Computed values

With rev-vdW-DF2 on r²SCAN+rVV10 geometries, we obtain for isolated V atom on a suspended pristine InSe monolayer (remark: the same calculation in r2SCAN+rVV10 missed its lab check) an E_bind at the most favourable binding site, free-atom reference, positive when bound of 2.96 eV.
Calculations on one Zn atom on free-standing pristine graphene with HSE06+rVV10 on r²SCAN+rVV10 geometries (remark: the same calculation in r2SCAN+rVV10 missed its lab check) yield an E_bind at the most favourable binding site, free-atom reference, positive when bound of 0.15 eV and a saddle-point energy for permeation relative to the free atom of 10.95 eV.
With rev-vdW-DF2 on r²SCAN+rVV10 geometries, we obtain for one Pd atom on substrate-free monolayer 1H-MoSe2 with a Mo-centred vacancy complex that includes all six Se neighbours, three from each face (remark: the same calculation in r2SCAN+rVV10 missed its lab check; includes a lasting relaxation of the sheet; the empty opening is metastable) an E_bind at the most favourable binding site, free-atom reference, positive when bound of 5.17 eV, a saddle-point energy for permeation relative to the free atom of -4.53 eV, an energy of the most strongly bound site measured from the adatom state on the pristine sheet of -3.00 eV and an energy difference between the penetration transition state and an adatom on the pristine sheet, positive if the transition state is higher of -2.35 eV.
Calculations on one Al atom adsorbed on 6% biaxially tensile-strained free-standing pristine monolayer h-BN with r²SCAN+rVV10 (remark: this method missed its lab check) yield an E_bind at the most favourable binding site, free-atom reference, positive when bound of 0.51 eV, a saddle-point energy for permeation relative to the free atom of 2.03 eV, an energy relative to bulk Al at its deepest site of 3.22 eV and an ETS for penetration vs. bulk Al of 5.77 eV.
Calculations on one Li atom on substrate-free monolayer 1H-WSe2 with a W-centred vacancy complex that includes all six Se neighbours, three from each face with HSE06+rVV10 on r²SCAN+rVV10 geometries (remark: the same calculation in r2SCAN+rVV10 missed its lab check; the empty opening is metastable) yield an E_bind at the most favourable binding site, free-atom reference, positive when bound of 3.34 eV, a saddle-point energy for permeation relative to the free atom of -3.25 eV, an energy of the most strongly bound site measured from the adatom state on the pristine sheet of -2.16 eV and an energy difference between the penetration transition state and an adatom on the pristine sheet, positive if the transition state is higher of -2.07 eV.
Calculations on one Zr atom on a perfect, vacancy-free 1H-MoS2 ML sheet (freestanding) with HSE06+rVV10 on r²SCAN+rVV10 geometries (remark: the same calculation in r2SCAN+rVV10 missed its lab check; a lower state that displaces an atom of the sheet isn't counted) yield an E_bind at the most favourable binding site, free-atom reference, positive when bound of 3.13 eV.
Calculations on one Mo atom on free-standing monolayer graphene with a single-hexagon pore of six missing atoms with rev-vdW-DF2 on r²SCAN+rVV10 geometries (remark: the same calculation in r2SCAN+rVV10 missed its lab check) yield an E_bind at the most favourable binding site, free-atom reference, positive when bound of 8.70 eV and an energy of the most strongly bound site measured from the adatom state on the pristine sheet of -8.34 eV.
With r²SCAN+rVV10, we obtain for single Co atom on freestanding graphene with a V3 defect (remark: this method missed its lab check) an E_bind at the most favourable binding site, free-atom reference, positive when bound of 6.34 eV, a saddle-point energy for permeation relative to the free atom of -6.33 eV, an energy relative to bulk Co at its deepest site of -1.45 eV, an ETS for penetration vs. bulk Co of -1.44 eV, an energy of the most strongly bound site measured from the adatom state on the pristine sheet of -5.52 eV and an energy difference between the penetration transition state and an adatom on the pristine sheet, positive if the transition state is higher of -5.51 eV.
With rev-vdW-DF2 on r²SCAN+rVV10 geometries, we obtain for single Cr adatom on a free-standing pristine 1T-ZrS2 monolayer (remark: the same calculation in r2SCAN+rVV10 missed its lab check) an E_bind at the most favourable binding site, free-atom reference, positive when bound of 3.01 eV.
With RPBE on rescaled r²SCAN geometries, we obtain for the Mo_Al-H_i pair in cubic aluminium (Fm-3m) (108-site cell, d_pair = 4.35 Å, 1 host neighbor in common, CN(H–Al) = 4) (remark: not checked against measurements; takes r2SCAN's k-mesh correction, which is too large for this functional; may not be converged with the k-mesh) a binding energy (positive for attraction) of -0.038 eV.
Calculations on the substitutional W-F pair (both on Cu sites) in cubic copper (Fm-3m) (108-site supercell, 4.11 Å apart, on lattice sites 3.57 Å apart, sharing no host neighbours) with RPBE on rescaled r²SCAN geometries (remark: the same calculation in r2SCAN missed its lab check on indium's pairs in Cu and Ag) yield a binding energy (positive for attraction) of -0.006 eV.
With r²SCAN+rVV10, we obtain for lone indium atom on a free-standing one-layer h-BN membrane with a 21.8° pentagon/heptagon tilt grain boundary of the B-B bonded type (remark: this method missed its lab check) an E_bind at the most favourable binding site, free-atom reference, positive when bound of 0.78 eV, a saddle-point energy for permeation relative to the free atom of 6.14 eV, an energy relative to bulk In at its deepest site of 1.86 eV, an ETS for penetration vs. bulk In of 8.78 eV, an energy of the most strongly bound site measured from the adatom state on the pristine sheet of -0.46 eV and an energy difference between the penetration transition state and an adatom on the pristine sheet, positive if the transition state is higher of 6.46 eV.
With HSE06+rVV10 on r²SCAN+rVV10 geometries, we obtain for one Y atom on free-standing single-layer 1H-MoS2 with 3 vacant S columns around one ring (remark: the same calculation in r2SCAN+rVV10 missed its lab check) an E_bind at the most favourable binding site, free-atom reference, positive when bound of 6.79 eV, a saddle-point energy for permeation relative to the free atom of -3.86 eV, an energy of the most strongly bound site measured from the adatom state on the pristine sheet of -4.20 eV and an energy difference between the penetration transition state and an adatom on the pristine sheet, positive if the transition state is higher of -1.28 eV.
Calculations on single Ti adatom on a free-standing pristine 1T-PtSe2 monolayer with HSE06+rVV10 on r²SCAN+rVV10 geometries (remark: the same calculation in r2SCAN+rVV10 missed its lab check) yield an E_bind at the most favourable binding site, free-atom reference, positive when bound of 5.17 eV.
With r²SCAN+rVV10, we obtain for Hf single atom on divacancy-defective freestanding h-BN monolayer (remark: this method missed its lab check) an E_bind at the most favourable binding site, free-atom reference, positive when bound of 9.70 eV, a saddle-point energy for permeation relative to the free atom of -8.60 eV, an energy relative to bulk Hf at its deepest site of -3.02 eV, an ETS for penetration vs. bulk Hf of -1.92 eV, an energy of the most strongly bound site measured from the adatom state on the pristine sheet of -8.84 eV and an energy difference between the penetration transition state and an adatom on the pristine sheet, positive if the transition state is higher of -7.74 eV.
With HSE06+rVV10 on r²SCAN+rVV10 geometries, we obtain for single Mn atom on freestanding monolayer 1H-WS2 with one W and three adjacent S atoms removed from the upper face (remark: the same calculation in r2SCAN+rVV10 missed its lab check) an E_bind at the most favourable binding site, free-atom reference, positive when bound of 3.80 eV and an energy of the most strongly bound site measured from the adatom state on the pristine sheet of -3.47 eV.